Computed values

| compound | space group | method | result |
|---|---|---|---|
| InGeMoO6 | P42nm | r2SCAN+U and HSE06 | elastic tensor component C11 307 GPa; elastic tensor component C12 195 GPa; elastic tensor component C13 167 GPa; elastic tensor component C33 429 GPa; elastic tensor component C44 102 GPa; elastic tensor component C66 206 GPa |
| InSbSe | Pm | r2SCAN+rVV10 and r2SCAN | elastic tensor component C11 44.3 GPa; elastic tensor component C12 17.8 GPa; elastic tensor component C13 8.0 GPa; elastic tensor component C22 68.6 GPa; elastic tensor component C23 10.2 GPa; elastic tensor component C33 27.6 GPa |